First-principles data

crystal, space group, method, result
Zr6PtBi2, No. 189, SevenNet-l3i5 (machine-learned potential), C44 34.46 GPa; largest normal-mode wavenumber at the simulation cell's Brillouin-zone center 203.5 cm^-1; Poisson's ratio (Hill) 0.397; polycrystalline P-wave velocity 3.849 km/s; shear sound speed (polycrystalline) 1.591 km/s; Debye temperature from elastic constants 188.3 K
InB3Sb4, No. 8, PBEsol, lowest zone-center optical phonon frequency (negative if imaginary) 27.56 cm^-1